Task: estimate the rev-vdW-DF2 result for loss of one Cl atom from adsorbed AlHCl to the surface, forming AlH* and Cl*, on Al-terminated CuAl2(001) (θ phase).
Answer: Al-Cl distance in the transition state (breaking bond) 3.86 Å, magnitude of the transition state's imaginary frequency (rigid slab) 63 cm-1, net Bader charge on the adsorbate in the transition state -1.06 e and zero-point correction to the forward barrier -0.04 eV